First-principles data

* ZnMnTe2 [Cm, No. 8]: PBEsol largest spin moment on one atom 4.056 μB
* Rb4MnGe2O7 [P-1, No. 2]: r2SCAN largest spin moment on one atom 4.470 μB